Computed values

Calculations on the ligand transfer O* + Hacac → O-H* + acac*, which hands acac to a top Si atom (originally bonded to 4 O) on amorphous SiO2 bearing 1.4 free OH groups per nm² (surface area of 1.45 nm² per cell) with RPBE//r2SCAN+rVV10 (remark: not checked against measurements; a higher saddle may lie on the way; a lower path may exist; one patch of a glass that a learned potential made; the barrier may be largely the molecule's release from another site; the site is in a strained three-membered ring; the surface is metastable, as it has a lower form) yield an activation energy E_a, referenced to the adsorbed state of 1.56 eV, a ΔE_TS (relative to the separated reactants) of 1.18 eV and a reverse barrier of 1.17 eV.
Calculations on the etch step (*Si)(*SiH)2SiH + HF(g) → (*Si)(*SiH)SiHF + *SiH2 (HF breaking the Si-Si chain bond) on Si(110), with one H on each top Si atom (1.25 nm² cell) with rev-vdW-DF2//r2SCAN+rVV10 (remark: r2SCAN+rVV10 missed its lab check on barriers) yield a forward barrier from the adsorbed state of 1.79 eV, a ΔE_TS vs. isolated reactants of 1.65 eV and a reverse barrier of 1.79 eV.